According to r2SCAN+SOC, RuPb2 [I4/mcm] (at 1.5 GPa) has a cell volume per atom of 21.4 Å^3/atom.
According to PBEsol+D3, HgZn2SSe2 [P3m1] has a formation energy of -0.45 eV per atom.